Calculated properties

Formula & Symmetry & Method & Electron phonon coupling lambda & Three lowest branches share of lambda [%] & Superconducting temperature [K] & Superconducting temperature anisotropic [K] & Sommerfeld coefficient with phonon enhancement [mJ/(K² mol of formula units)] & States of both spins at Fermi level [per eV per atom] \\
\hline
hexagonal Zr5SiSb3 & P6_3/mcm, no. 193 & r2SCAN & 0.35 & 8 & 0.00 & 0.12 & 12 & 0.43 \\
tetragonal Ta3B2 & P4/mbm, no. 127 & r2SCAN & 0.21 & 11 & 0.00 & 0.00 & 3.5 & 0.25 \\